Simulation summary

formula	symmetry	system	theory	remark	result
SiC	P6_3mc	substitutional Fe on the Si site at the Si-core 30° Shockley partial in the basal plane, 4H polytype, Burgers vector 1/3⟨1-100⟩, line along ⟨11-20⟩, glide plane (0001), core structure: glide set, with its core atoms paired along the line, one defect per 12.3 Å of line	r²SCAN	not checked against measurements	charge transition level ε(+1/0) at the dislocation core, relative to the bulk VBM 0.79 eV; charge transition level ε(0/-1) at the dislocation core, relative to the bulk VBM 1.69 eV; Fermi level above the bulk VBM at which the defect in the bulk changes between charge states +1 and 0 0.52 eV; Fermi level above the bulk VBM at which the defect in the bulk changes between charge states 0 and -1 0.84 eV
Al2Au	Fm-3m	Mo dopant on an Al site	optB86b-vdW on r2SCAN geometries	not checked against measurements; a moment differs between the k-meshes; may not be converged with the cell's size	dissolution energy of Mo with elemental bulk Mo and Al as reference states 2.75 eV
Zr impurity at the bcc-Mo Σ13(510)[001] STGB	-	Γ = 1/0.76 atoms/nm²	r²SCAN	only its sign was checked against measurements	Rice-Wang strengthening energy per solute atom (positive = strengthening, negative = embrittling), solute in its most stable site on either fracture surface -0.06 eV; ΔW_sep (solute at its lowest-energy fracture-surface site) -0.01 J/m²
MgO	Fm-3m	N on O's site next to N on O's site, charge +3, spin 1/2, about C2v symmetry, nucleus: Mg with 5 O at 1.97 to 2.13 Å and 1 N at 2.17 Å, 2.17 Å from the atom with the most spin, mean of 2 alike	HSE	the isotropic part lacks core polarization	smallest-magnitude principal value of the ²⁵Mg hyperfine tensor -4.62 MHz; ²⁵Mg A-tensor eigenvalue ranked second by absolute value -4.63 MHz; ²⁵Mg principal hyperfine coupling constant of largest magnitude -7.84 MHz
a-InGaO (In:Ga = 1:1)	-	O vacancy holding one H (charge 0; with one electron trapped on metals)	LAK on r2SCAN geometries	not checked against measurements; a learned potential made the glass; such forms are almost never the stable ones; some sites may ionize in a larger cell; some sites have a separate and much higher structure than the next lower charge's	rms width of the whole ESR spectrum from In, Ga and H hyperfine splittings (mean of 12 sites) 394.8 mT; lowest root-mean-square width of the overall ESR hyperfine envelope from In, Ga and H nuclei among 12 sites 92.5 mT; square root of the second central moment of the full In, Ga and H EPR hyperfine pattern, maximum over 12 sites 824.3 mT; 1σ spread over 12 sites in the rms width of the full EPR spectrum due to In, Ga and H hyperfine splittings 293.7 mT
c-CH2CH2CH2CH2CHCH on Ti5Si3(0001) with mixed Si/Ti termination	-	-	optB88-vdW//rev-vdW-DF2	the same calculation in rev-vdW-DF2 missed its lab check; the program warned about an electronic state	adsorption energy, with more negative values meaning stronger binding -1.77 eV; E_f (vs. CH4(g), H2(g)) 3.44 eV
thermal ALD cycle Ru(CO)5 / purge / O2 / purge for Ru on Ru(0001)	-	doses: 10 Pa for 2 s then 100 Pa for 10 s, with 5 s purges	a mean-field microkinetic model on r2SCAN+rVV10//rev-vdW-DF2 (worse than guessing on published processes)	this model missed its lab check; the model has no sink for the precursor's carbon, so any that stays limits growth; no sign that the precursor is stable	ALD window upper limit (scan range 50–400 °C) 125 °C
HfSiO4	I4_1/amd	pair made of a La dopant on a Hf site and H at an interstitial site, lowest formation energy configuration for each q	HSEsol	the supercell may bias an open shell's anisotropy; not checked against measurements	lowest eigenvalue of the elastic dipole tensor in charge state +2, with the Fermi level at the VBM (positive for lattice expansion) 24.1 eV; middle of the three eigenvalues of the elastic dipole P, charge state q = +2, Fermi level pinned at the VBM, P > 0 for expansion 28.3 eV; largest elastic dipole eigenvalue at charge +2, Fermi energy at the valence-band maximum (positive if the lattice expands) 39.1 eV
the reaction ScCp2* + H* → Sc(Cp)* + CpH* on Sc/Si-terminated ScSi(010) (axes c < a < b)	-	-	RPBE//rev-vdW-DF2	this method puts whole depositions too far uphill	energy of reaction with all species adsorbed separately 1.77 eV
amorphous SiO2 with 4.1 OH per nm²	-	etch step (*O)2SiF2 + HCl(g) + NH3(g) → (*O)SiClF2 + *OH + NH3(g) (HCl breaking the Si-O back bond, with NH3 as the proton's relay; once the site has reacted with 1 HF), at the Si that starts bonded to F at 1.57, F at 1.58, O at 1.60 and O at 1.61 Å, whose 1.61 Å bond breaks, 1.45 nm² cell	rev-vdW-DF2//r2SCAN+rVV10	not checked against measurements; one patch of a glass that a learned potential made; one site of one small amorphous model; the product is barely a minimum; the surface is metastable, as it has a lower form	reaction energy ΔEr (free reactants to adsorbed products, desorption excluded) -0.70 eV; energy required to desorb the volatile reaction product 0.59 eV
diffusion of S toward the bulk at the stepped Rh(211) surface	-	sulfur at 1.4 atoms per nm², moving from its lowest energy minimum at depths up to 2.15 Å to its lowest at depths of 2.15 to 4.3 Å	RPBE on rescaled rev-vdW-DF2 geometries	not checked against measurements; a host atom moved far off its site; the saddle leads to a state with a displaced host atom; not the effective barrier, as the route passes a lower minimum that would trap the atom	energy of the saddle point relative to the starting site, without zero-point energy 2.13 eV
surface-fluorinated monoclinic ZrO2(-111) (F coverage: 18.0 atoms/nm²)	-	reaction Zr(C2H5)* + 3 F* → Zr vacancy + ZrF3(C2H5)(g) at a top Zr atom (originally bonded to 6 F; already out on the surface, 6.4 Å from its lattice site), after surface restructuring, in a cell of 1.33 nm²	ωB97M-V//r2SCAN+rVV10	not checked against measurements; includes a rearrangement of the surface; the surface has many rebuilt forms, and lower ones may exist; the surface is metastable, as it has a lower form	desorption energy of the volatile etch product 2.68 eV